Simulation summary

## Xe (space group P63/mmc)
r2SCAN+D3(BJ) results
bulk modulus: 3 GPa
measured: bulk modulus 4.3 GPa (hcp, high-pressure phase)

## YCoNiAs2 (space group P4/nmm)
MACE-MPA-0 (machine-learned potential) results
bulk modulus: 128 GPa

## RbKGe₂H₆ (space group Pm)
PET-OMat-S (machine-learned potential) results
bulk modulus: 10 GPa

## intermetallic Np₂Rh₂Zn (space group P4/mbm)
PET-OMat-S (machine-learned potential) results
bulk modulus: 109 GPa

## SmTeF (space group P4/nmm)
SevenNet-l3i5 (machine-learned potential) results
bulk modulus: 80 GPa

## AuCu₂GeTe₄ (space group P1)
SevenNet-0 (machine-learned potential) results
bulk modulus: 51 GPa

## rock-salt InSb (space group Fm-3m), at 1 GPa
MACE-MPA-0 (machine-learned potential) results
bulk modulus: 52 GPa
measured: InSb (F-43m) at ambient pressure: bulk modulus 46.6 GPa (293 K)

## IrPt2Cu3 (space group Pmmm)
SevenNet-l3i5 (machine-learned potential) results
bulk modulus: 219 GPa

## zinc iron oxide (ZnFeO₂) (space group Pmmm)
PBEsol results
bulk modulus: 184 GPa

## SnGe4Si (space group P3m1)
PET-OMAD-S (machine-learned potential) results
bulk modulus: 61 GPa

## lithium magnesium tin telluride (Li₂MgSnTe₄) (space group I4̄)
PBEsol results
bulk modulus: 25 GPa

## intermetallic Ca₈Rh (space group Fm3̄m)
PET-OMat-S (machine-learned potential) results
bulk modulus: 18 GPa